Calculated properties

formula; symmetry; system; functional; remark; result
orthorhombic NiGe; Pnma; -; DFT (PBEsol); -; density of states within about 0.2 eV of the Fermi energy 0.326 states/eV per atom
hexagonal NbSeTe; P6̄m2; V(Nb)[0] (next to 6 Te), 24-atom host supercell, chemical potentials taken from the elemental phases; PBE+D3(BJ); -; formation energy 2.35 eV
cubic SiGe₇; P4̄3m; -; DFT (PBEsol); -; calculated E_gap 0.17 eV
orthorhombic platinum monogermanide (001); -; slab thickness = 15.2 Å; optB86b-vdW; doubtful: it includes the strain energy of another functional's geometry; surface energy σ 1.40 J m⁻²
Hf₂S₂TeSe; -; two-dimensional (2D) nanosheet; DFT (PBEsol); -; calculated E_gap 0.00 eV
tetragonal NbTaP₂O₁₀; P4mm; Ta(P)[0], 28-atom host supercell, chemical potentials taken from the elemental phases; SevenNet-l3i5 (machine-learned potential); -; formation energy -0.64 eV
YLa₃; -; (0001) surface slab, ≈9-Å-thick layer; DFT (PBE); -; density of states within about 0.2 eV of the Fermi energy 2.486 states/eV per atom
cubic SnAuLu (110); F4̄3m; slab thickness = 11.6 Å; DFT (PBEsol); -; "mean nearest-neighbour (NN) spacing 2.815 Å; film thickness (nucleus to nucleus) 9.718 Å; shortest interatomic contact 2.746 Å"